Crystal  Symmetry  Theory  Valence band effective density of states Nv at 300 K [cm^-3]  E(VB) − E(VB−1) in the spin channel of the valence-band maximum [eV]  Absolute energy difference between the majority- and minority-spin VBMs [eV]
cubic NaCeOsH6  F-43m, no. 216  DFT (r2SCAN)  2.1e+21  1.58  1.57
orthorhombic Re2O3(PO4)2  Pnma, no. 62  DFT (r2SCAN)  4.2e+19  0.00  0.09
rhombohedral Ni2MnSnO6  R3, no. 146  r²SCAN+U  8.6e+20  0.06  0.10
Sm2US5  Pnma  DFT (r2SCAN)  9.7e+19  0.00  1.12
monoclinic RbNpV2O8  C2/m, no. 12  DFT (r2SCAN)  1.4e+21  0.40  1.52
monoclinic Cs2PbPuO6  C2/m, no. 12  DFT (r2SCAN)  8.1e+20  0.00  0.02
MgV2O2F6  P1  r²SCAN+U  1.4e+21  0.12  2.12
KMnHP3O10  P-1  r²SCAN+U  2.9e+20  0.10  0.87